- tetragonal intermetallic Mg<sub>3</sub>Zr<sub>2</sub>Ru (P4/mmm): PET-OMat-S (machine-learned potential) elastic constant C<sub>44</sub> 11.54 GPa, Poisson's ratio (Hill) 0.375, aggregate compressional wave velocity V<sub>P</sub> 4.417 km/s, transverse wave speed c<sub>T</sub> in a polycrystalline solid 1.974 km/s, elastic Debye temperature θ<sub>D</sub> 240.4 K
- Cd6S3Se2Te (P3m1): Stillinger-Weber (force field) elastic constant C<sub>44</sub> 30.17 GPa, Poisson's ratio (Hill) 0.255, aggregate compressional wave velocity V<sub>P</sub> 4.261 km/s, transverse wave speed c<sub>T</sub> in a polycrystalline solid 2.445 km/s, elastic Debye temperature θ<sub>D</sub> 269.0 K
- CdInBiTe (R3m): PET-OMat-S (machine-learned potential) elastic constant C<sub>44</sub> 12.03 GPa, Poisson's ratio (Hill) 0.305, aggregate compressional wave velocity V<sub>P</sub> 2.839 km/s, transverse wave speed c<sub>T</sub> in a polycrystalline solid 1.504 km/s, elastic Debye temperature θ<sub>D</sub> 148.1 K
- cubic tin phosphide (Sn<sub>3</sub>P<sub>4</sub>) (P-43m): PBEsol elastic constant C<sub>44</sub> 38.35 GPa, Poisson's ratio (Hill) 0.223, aggregate compressional wave velocity V<sub>P</sub> 4.185 km/s, transverse wave speed c<sub>T</sub> in a polycrystalline solid 2.499 km/s, elastic Debye temperature θ<sub>D</sub> 284.9 K
- tetragonal intermetallic Hf<sub>2</sub>RuCu (P4/mmm): PET-OMat-S (machine-learned potential) elastic constant C<sub>44</sub> 63.36 GPa, Poisson's ratio (Hill) 0.324, aggregate compressional wave velocity V<sub>P</sub> 4.313 km/s, transverse wave speed c<sub>T</sub> in a polycrystalline solid 2.202 km/s, elastic Debye temperature θ<sub>D</sub> 285.6 K
- rhombohedral rubidium indium bismuth chloride (Rb<sub>2</sub>InBiCl<sub>6</sub>) (R3): SevenNet-l3i5 (machine-learned potential) elastic constant C<sub>44</sub> 4.50 GPa, Poisson's ratio (Hill) 0.433, aggregate compressional wave velocity V<sub>P</sub> 2.313 km/s, transverse wave speed c<sub>T</sub> in a polycrystalline solid 0.795 km/s, elastic Debye temperature θ<sub>D</sub> 81.64 K
- W5AlN6 (P3m1): PET-OMat-S (machine-learned potential) elastic constant C<sub>44</sub> 65.31 GPa, Poisson's ratio (Hill) 0.361, aggregate compressional wave velocity V<sub>P</sub> 5.652 km/s, transverse wave speed c<sub>T</sub> in a polycrystalline solid 2.632 km/s, elastic Debye temperature θ<sub>D</sub> 388.8 K
- tetragonal silver lithium aluminum selenide (AgLiAl<sub>2</sub>Se<sub>4</sub>) (I-4): MACE-MPA-0 (machine-learned potential) elastic constant C<sub>44</sub> 24.89 GPa, highest zone-center phonon frequency of the computed cell 343.0 cm^-1, Poisson's ratio (Hill) 0.320, aggregate compressional wave velocity V<sub>P</sub> 3.958 km/s, transverse wave speed c<sub>T</sub> in a polycrystalline solid 2.039 km/s, elastic Debye temperature θ<sub>D</sub> 233.6 K
- rhombohedral lead aluminum hafnium selenide (PbAl<sub>2</sub>HfSe<sub>6</sub>) (R-3): PBEsol elastic constant C<sub>44</sub> 20.63 GPa, highest zone-center phonon frequency of the computed cell 318.0 cm^-1, Poisson's ratio (Hill) 0.251, aggregate compressional wave velocity V<sub>P</sub> 3.609 km/s, transverse wave speed c<sub>T</sub> in a polycrystalline solid 2.080 km/s, elastic Debye temperature θ<sub>D</sub> 231.9 K
- trigonal AlGa<sub>2</sub>P<sub>2</sub>Sb (P3m1): PET-MAD-S 1.6 (machine-learned potential) elastic constant C<sub>44</sub> 36.34 GPa, Poisson's ratio (Hill) 0.254, Vickers hardness (empirical model) 5.958 GPa, aggregate compressional wave velocity V<sub>P</sub> 5.333 km/s, transverse wave speed c<sub>T</sub> in a polycrystalline solid 3.062 km/s, elastic Debye temperature θ<sub>D</sub> 355.9 K
- Au3VSe4 (P-43m): WC elastic constant C<sub>44</sub> 12.14 GPa, Poisson's ratio (Hill) 0.313, aggregate compressional wave velocity V<sub>P</sub> 2.691 km/s, transverse wave speed c<sub>T</sub> in a polycrystalline solid 1.405 km/s, elastic Debye temperature θ<sub>D</sub> 156.4 K
- trigonal In<sub>3</sub>As<sub>2</sub>Sb (P31m): PET-OMat-S (machine-learned potential) elastic constant C<sub>44</sub> 18.25 GPa, Poisson's ratio (Hill) 0.274, Vickers hardness (empirical model) 3.305 GPa, aggregate compressional wave velocity V<sub>P</sub> 3.624 km/s, transverse wave speed c<sub>T</sub> in a polycrystalline solid 2.024 km/s, elastic Debye temperature θ<sub>D</sub> 211.5 K